{"compound": "delta-Al3Pd2", "system": "Al-site vanadium (6-fold site), 1 of 18 replaced", "method": "r2SCAN", "substitution energy [eV]": 2.03}
{"compound": "PtFeZr2As2", "space_group": "I-42d", "method": "PBEsol+DMFT", "long-time d-shell moment in the paramagnet (maximum over sites) [μ_B]": 0.016, "max. instantaneous d moment [μ_B]": 1.659}
{"compound": "Ti2Cd2TlCs3O8", "space_group": "P-4", "method": "BEEF-vdW", "remark": "doubtful: the cell and its end members may not have kept one structure", "E_mix (ref. Cs2CdTiO4 and Tl2CdTiO4, both I-4) [meV per atom]": 1.784}
{"compound": "W3ZrHf2C6", "space_group": "C2/m", "system": "neutral W vacancy (site 2 of 2), supercell size: 24 atoms, reference: pure elements", "method": "PBEsol", "energy of formation [eV]": 4.31}